- P63mc PbI2(0001) [4H polytype] on P-6m2 InSe(0001): r2SCAN+rVV10 interface separation energy 0.17 J m-2, shortest film–substrate distance 3.76 Å, dipole potential step across the interface -0.06 eV